At the SevenNet-l3i5 (machine-learned potential) level, Sc3As2S (P-3m1) shows a lowest optical phonon frequency at Γ (imaginary shown as negative) of 94.14 cm-1.
According to DFT-r2SCAN, PbZn3S2Se2 (Pm) (constrained to the HgZn3S2Se2 lattice) has a lowest optical phonon frequency at Γ (imaginary shown as negative) of 26.18 cm-1.
According to DFT-HSE06, MgLu3O (Pm-3m) ((111) biaxial strain, ε = +3%) has a lowest optical phonon frequency at Γ (imaginary shown as negative) of 95.06 cm-1.
At the DFT-r2SCAN level, ScHfMo4 (F-43m) shows a lowest optical phonon frequency at Γ (imaginary shown as negative) of 138.4 cm-1.
According to DFT-PBEsol, Ir2RhAl3 (Cmmm) (-1% biaxial strain in the (001) plane) has a lowest optical phonon frequency at Γ (imaginary shown as negative) of 110.8 cm-1.
According to DFT-HSE06, Zr2BTe (R-3m) has a lowest optical phonon frequency at Γ (imaginary shown as negative) of 131.1 cm-1.
At the DFT (LDA) level, discandium carbide (Sc2C) (P-3m1) shows a lowest optical phonon frequency at Γ (imaginary shown as negative) of 216.7 cm-1.
At the DFT-r2SCAN level, InGa3PSb3 (Pmm2) shows a lowest optical phonon frequency at Γ (imaginary shown as negative) of 40.50 cm-1.
At the DFT-PBEsol level, LaCoAl5 (P4/mmm) (at 4.5 GPa) shows a lowest optical phonon frequency at Γ (imaginary shown as negative) of 150.0 cm-1.
According to DFT-r2SCAN, cubic PSN (Fm-3m) has a lowest optical phonon frequency at Γ (imaginary shown as negative) of -153.8 cm-1, an average high-frequency dielectric constant of 6.400, an orientationally averaged refractive index in the long-wavelength limit of 2.530 and a Δn (ne − no) of 0.000.
At the DFT-PBEsol level, Sc3In3AlN7 (R3m) shows a lowest optical phonon frequency at Γ (imaginary shown as negative) of 67.06 cm-1.
At the DFT-HSE06 level, Y4Au3Li (P4/mmm) ((001) biaxial strain, ε = -2.4%) shows a lowest optical phonon frequency at Γ (imaginary shown as negative) of 40.88 cm-1.